1. Sc4PdNi3 (space group R-3m), -3% biaxial strain in the (0001) plane: DFT-HSE06 density of states N(E) averaged over approximately E_F ± 0.2 eV 0.483 states/eV per atom
2. Ni₃AuSn₂ (space group #194), (0001) in-plane biaxial strain of +1.5%: DFT-r2SCAN perpendicular strain ε_⊥ along the (0001) normal -0.985 %
3. V₂MoFe (space group #225): DFT-r2SCAN (remark: doubtful) average Fermi velocity 2.712 10⁵ m/s
4. Sr₄AuCd₃ (space group #25): vdW-DF2 computed band-gap energy 0.00 eV